First-principles data

Crystal & Space group & System & Theory & Remark & Formation energy of a pair of neighbouring anti-site defects [eV] \\
\hline
Heusler Co₂ZrAl & - & one aluminum and one zirconium atom with their lattice sites swapped, charge: 0 & r2SCAN & - & 2.13 \\
Cu3Au-type Sc₃In & - & one indium and one scandium atom with their lattice sites swapped, charge: 0 & r2SCAN & - & 1.90 \\
CuInCr4Se8 & F-43m & Cu and In on each other's sites, charge: 0 & r2SCAN & - & 0.48 \\
triclinic CuV₂O₆ & P1̄ & one copper and one vanadium atom with their lattice sites swapped, charge: 0 & r2SCAN & - & 2.71 \\
Th8Co3IrSe4 & R-3m & Co and Ir on each other's sites, charge: 0 & r2SCAN+rVV10 & - & -0.08 \\
orthorhombic Ca₆Au₅Ge & Cmmm & one gold and one germanium atom with their lattice sites swapped, charge: 0 & r2SCAN & - & -0.17 \\
rhombohedral Ir₂CuAl₄ & R3̄m & one copper and one iridium atom with their lattice sites swapped, charge: 0 & r2SCAN & - & 0.35 \\
monoclinic MnFe₃B₄ & Pm & one iron and one manganese atom with their lattice sites swapped, charge: 0 & r2SCAN & - & -0.02 \\
Sc2Mg2Cu2AuZn & P-4m2 & Cu and Zn on each other's sites, charge: 0 & r2SCAN & - & -0.01 \\
tetragonal PtSe & P4₂/mmc & one platinum and one selenium atom with their lattice sites swapped, charge: 0 & r2SCAN & - & 2.88 \\
monoclinic Pb₃Pa₂Se₈ & C2/m & one protactinium and one lead atom with their lattice sites swapped, charge: 0 & r2SCAN+rVV10 & - & 0.04 \\
hexagonal perovskite Ba₅Ta₄O₁₅ & - & one barium and one tantalum atom with their lattice sites swapped, charge: 0 & r2SCAN & - & 5.39 \\
ZnInGaO4 & R3m & Ga and Zn on each other's sites, charge: 0 & r2SCAN & - & -0.17 \\
Ir2Al9 & P21/c & Al and Ir on each other's sites, charge: 0 & r2SCAN & - & 2.47 \\
CaPtAl & Pnma & Al and Ca on each other's sites, charge: 0 & r2SCAN & - & 1.58 \\
hexagonal W₂N & P6₃/mmc & one nitrogen and one tungsten atom with their lattice sites swapped, charge: 0 & r2SCAN & ends as another defect, in which an exchanged atom lies far from the site that it was given & 9.78 \\